gas-phase reaction AlMe2(OiPr) + HF → AlMe2F + iPrOH
functional: ωB97M(2)//PBE0-D3(BJ)
remark: not checked against measurements; the reactants first form a complex; the barrier from the reactants' complex may be much higher
ΔH^‡ at 298 K for one step, referenced to isolated reactants: -38.7 kJ mol⁻¹

the gas-phase dissociative electron attachment e⁻ + ZrMe → Zr + CH3⁻
functional: r2SCAN-D4//ωB97X-D3(BJ)
remark: not checked against measurements; a ground state's spin is unsure; an atom's spin-orbit lowering may be too small
thermochemical threshold at 0 K: 2.78 eV